First-principles data

We ran HSE06 with spin-orbit coupling on La3Sb5Te12 (R3m, rhombohedral) and found that its HSE06 lowest direct band gap minus fundamental band gap, both including spin–orbit coupling is 0.00 eV. When AgHgGaTe3 (Cm, monoclinic) is calculated with HSE06 with spin-orbit coupling, the HSE06 lowest direct band gap minus fundamental band gap, both including spin–orbit coupling is 0.00 eV. When Ag2BiHg2Al4SbTe6 (Pmm2, orthorhombic) is calculated with HSE06 with spin-orbit coupling, the HSE06 lowest direct band gap minus fundamental band gap, both including spin–orbit coupling is 0.00 eV. When Bi5Sb3C6H12Te10Cl4 (P1) is calculated with HSE06 with spin-orbit coupling, the HSE06 lowest direct band gap minus fundamental band gap, both including spin–orbit coupling is 0.01 eV.